C30H22N4O8 [P-1] / r²SCAN+rVV10 / bulk-to-shear modulus ratio: 2.45 / vl: 4.88 km s⁻¹ / S-wave velocity VS: 2.51 km s⁻¹ / mean acoustic wave velocity: 2.81 km s⁻¹ / θ_Debye: 398 K / κ_min: 1.2 W m⁻¹ K⁻¹
K4MnCl6 (potassium hexachloromanganate(II)) [Im-3m] / r²SCAN+U+rVV10 / net magnetic moment μ: 0.00 Bohr magnetons per atom
AgInCr2O8·2H2O [P-1] / r2SCAN / formation energy per atom: -1.43 eV per atom
Ge4SnTe5 [Immm] / r²SCAN+rVV10 / electron occupation of the 5s subshell per tellurium atom: 1.8 / mean energy of the filled tellurium 5s states measured from the Fermi level: -11.77 eV / electron occupation of the 5p subshell per tellurium atom: 4.2 / mean energy of the filled tellurium 5p states measured from the Fermi level: -3.40 eV
Ce2KO8Pa [P2/m] / r2SCAN / formation energy per atom: -3.19 eV per atom
CoCr3Li4O8 [P2/m] / r²SCAN+U / electron occupation of the 3d subshell per cobalt atom: 7.2 / mean energy of the filled cobalt 3d states measured from the valence band edge: -2.64 eV / electron occupation of the 3d subshell per chromium atom: 4.1 / mean energy of the filled chromium 3d states measured from the valence band edge: -2.26 eV / electron occupation of the 2p subshell per oxygen atom: 5.1 / mean energy of the filled oxygen 2p states measured from the valence band edge: -3.61 eV
O7Si2SrTi [Cmcm] / r²SCAN + spin-orbit coupling / spin-splitting energy ΔE (VB): 0.00 meV / linear spin-splitting coefficient for holes: 0.00 eV Å / conduction-band spin splitting Δc: 0.00 meV / CB spin-splitting coefficient α: 0.00 eV Å
FeInNNi2 [P4/mmm] / r2SCAN / avg. Bader charge (Fe): 0.60 e / avg. Bader charge (Ni): 0.20 e / avg. Bader charge (In): 0.35 e / avg. Bader charge (N): -1.34 e